Formula & System & Theory & Remark & Result \\
\hline
α-cristobalite SiO$_2$(101) terminated by 4.9 non-geminal single silanol groups per nm² & reaction O-Hf(NEtMe)2(OH)* + H2O → O-Hf(NEtMe)(OH)2* + HNEtMe (co-reactant's ligand exchange; following O-H* + Hf(NEtMe)4 → O-Hf(NEtMe)3* + HNEtMe and then O-Hf(NEtMe)3* + H2O → O-Hf(NEtMe)2(OH)* + HNEtMe; the grafted Hf is bonded to one O and one OH of the surface), 1.63 nm² simulation cell & r²SCAN+rVV10 & this method missed its lab check on barriers; a lower path may exist & activation energy from the adsorbed state 0.47 eV; ΔE$_{TS}$ with reactants at infinite separation as reference -0.37 eV; E$_a$,rev (from adsorbed products) 0.81 eV; overall energy barrier including desorption (largest rise from any state to a later one) 0.84 eV \\
beta-Si$_3$N$_4$ (10-10) surface bearing 4.5 NH$_2$ and 4.5 NH per nm² & etch step (*N)2SiF2 + HF(g) + NH3(g) → (*N)SiF3 + *NH + NH3(g) (HF breaking the Si-N back bond, with NH3 as the proton's relay; once the site has reacted with 1 HF), in-plane supercell area: 1.32 nm2 & rev-vdW-DF2//r²SCAN+rVV10 & r2SCAN+rVV10 missed its lab check on barriers; a higher saddle may lie on the way; a lower path may exist; the saddle covers only part of the step & activation energy from the adsorbed state 1.14 eV; saddle-point energy relative to the separated reactants -0.26 eV; reverse activation barrier relative to the adsorbed products 1.06 eV \\
H-covered Si(111) & reaction Ge2H6(g) + H* → GeH3* + GeH4(g) (exchange with a surface group; the molecule's Ge atom gives one of its own H atoms to the leaving group, and takes the surface's) at a surface Si atom, 1.15 nm² simulation cell & r²SCAN+rVV10 & not checked against measurements; the saddle covers only part of the step & activation energy from the adsorbed state 1.51 eV; ΔE$_{TS}$ with reactants at infinite separation as reference 1.30 eV; E$_a$,rev (from adsorbed products) 1.62 eV; overall energy barrier including desorption (largest rise from any state to a later one) 1.51 eV \\
dimerized Si$_{0.5}$Ge$_{0.5}$(100) with OH at the Si end and H at the Ge end of each dimer, on alternating sides of the row & etch step (*Ge)(*GeH)(*Si)Si(OH) + HBr(g) → (*Ge)(*GeH)SiBr(OH) + *SiH (HBr breaking the Si-Si back bond), silicon atom with starting bonds of 1.66 Å to oxygen, 2.36 Å to silicon and 2.40 and 2.47 Å to germanium, losing the 2.36 Å bond, 1.22 nm² simulation cell & RPBE//r²SCAN+rVV10 & r2SCAN+rVV10 missed its lab check on barriers; a lower path may exist; one random arrangement of the alloy; other bonds change too & activation energy from the adsorbed state 1.30 eV; saddle-point energy relative to the separated-reactant asymptote 1.21 eV; energy barrier for the reverse reaction 1.32 eV \\